r2SCAN gives intermetallic Sc2Ni2Tl in Cmmm a formation energy of -0.45 eV per atom.
r2SCAN gives intermetallic Lu2MnCo2 in Immm a formation energy of -0.16 eV per atom.